DFT results

- amorphous Ge20Sb12Te68: r²SCAN+rVV10 (remark: a learned potential made the glass) mass per unit volume 5.603 g cm⁻³, E-modulus 20.6 GPa, average CN 2.69, bond length (mean) 2.776 angstrom, formation energy per atom (E$_{form}$) 0.0473 eV per atom